Calculated properties

We ran the study of adsorption in BEEF-vdW (on RPBE's structures) on the (111) surface of Cu6Al5 in Cmmm and found that its BEEF-vdW ensemble spread of the S* binding energy is 0.22 eV.